ZrTi3Pd4Sn4 [P-43m]; r²SCANh (remark: doubtful: it includes the strain energy of another functional's geometry); energy of mixing from TiPdSn and ZrPdSn in the F-43m structure 11.11 meV/atom
ZrTiPd2Sn2 [P-4m2]; r²SCANh (remark: doubtful: it includes the strain energy of another functional's geometry); energy of mixing from TiPdSn and ZrPdSn in the F-43m structure 13.83 meV/atom